Computed values

With r2SCAN meta-GGA, we obtain for wurtzite GaN with Mg on 4.17% of the cation sites and Ge on 4.17% of the cation sites (stress-free, one quasi-random Ga44Mg2Ge2N48 cell) (remark: not checked against measurements) an open-circuit LA velocity along c, vL^D of 8.12 km/s.

Calculations on wurtzite AlN with Cr on 16.7% of the cation sites (stress-free, one quasi-random Al40Cr8N48 cell) with HSE06 hybrid DFT yield an open-circuit LA velocity along c, vL^D of 9.55 km/s.